Calculations on Au/Al(110) (single adatom) with r2SCAN+rVV10 yield a distance to the closest Al atom at the energetically most favorable site of 2.52 Å, an elevation above the unadsorbed surface's outermost atom at the energetically lowest site of 0.99 Å, a QTAIM (Bader) charge at the minimum-energy site of -2.23 e and a magnitude of the Hirshfeld atomic spin population N↑ − N↓ of the adatom at the minimum-energy site of 0.00 μ_B. Calculations on one adsorbed Cl atom on the bare (110) surface of NiAl with r2SCAN+rVV10 yield a distance to the closest Al atom at the energetically most favorable site of 2.31 Å, an elevation above the unadsorbed surface's outermost atom at the energetically lowest site of 1.72 Å, a QTAIM (Bader) charge at the minimum-energy site of -0.73 e and a magnitude of the Hirshfeld atomic spin population N↑ − N↓ of the adatom at the minimum-energy site of 0.00 μ_B.